First-principles data

crystal & system & theory & remark & strongest-binding-site segregation energy, relative to the most stable site in bulk Ru (negative if bound) [eV] \\
\hline
S at the (11-21)[1-100] symmetric tilt grain boundary in hcp Ru & 1.19 solute atoms per nm² & r2SCAN & this method missed its lab check & -1.40 \\